Calculated properties

- SrHfNi2Sb2 (R3m), neutral Ni-on-Hf antisite, 24-atom cell, from the pure elements: PET-OMat-S (machine-learned potential) E$_{form}$ 2.62 eV
- Ti$_2$ZrHfN$_4$ (I-4m2): DFT (r2SCAN) density of states N(E) averaged over approximately E$_F$ ± 0.4 eV 0.406 states/eV per atom